compound & symmetry & system & lab value & method & electron affinity (EA) [eV] \\
\hline
InScN2 & P3m1 & (11-20) surface, 3.5 Å film & - & DFT-PBE & 2.9 \\
α-GeTe & R3m & (11-20) surface, 8.4 Å film & GeTe (R3m): electron affinity 4.2 eV (2e+20 carriers per cm³, from Al-Al2O3-GeTe junction, tunnelling) & DFT (LDA) & 4.4 \\